DFT results

Ni₈₀Ta₉P₆Al₅ metallic glass by r²SCAN (remark: a learned potential made the glass; some cells are partly ordered) => harmonic heat capacity (500 K) 0.363 J/(g K), harmonic heat capacity (600 K) 0.367 J/(g K)
W₄₀Ni₂₅P₂₅Si₁₀ metallic glass by r²SCAN (remark: a learned potential made the glass; this method failed its lab check) => total thermal conductivity (100 K) 1.50 W/(m K), total thermal conductivity (150 K) 2.09 W/(m K), total thermal conductivity (200 K) 2.66 W/(m K), total thermal conductivity (250 K) 3.22 W/(m K), total thermal conductivity (400 K) 4.93 W/(m K), total thermal conductivity (500 K) 6.10 W/(m K)
a-HfO₂-Ta₂O₅ (molar ratio 76.5:23.5) by r²SCAN+rVV10 (remark: a learned potential made the glass) => Cahill-Pohl minimum thermal conductivity at 300 K 0.88 W/(m K), Cahill-Pohl minimum thermal conductivity at high temperature 0.96 W/(m K), longitudinal speed of sound 4.56 km/s, transverse speed of sound 2.40 km/s
a-Al₂O₃-SiO₂-P₂O₅ (molar ratio 31.5:60.1:8.4) by r²SCAN+rVV10 (remark: a learned potential made the glass) => harmonic heat capacity (500 K) 0.983 J/(g K), harmonic heat capacity (600 K) 1.04 J/(g K)